DFT results

- trigonal Hg4S2SeTe (P3m1, No. 156): GGA-PBE (remark: doubtful) c lattice constant 14.45 Å
- LaInGa (P-6m2), +0.75% biaxial strain in the (10-10) plane: GGA-PBEsol c lattice constant 4.410 Å, mass density 6.890 g/cm3, average nearest-neighbor distance ⟨dNN⟩ 2.866 Å, shortest In–neighbor distance in the first coordination shell 2.602 Å, longest In bond length in the first coordination shell 2.612 Å, εzz (z normal to the (10-10) plane) -0.408 %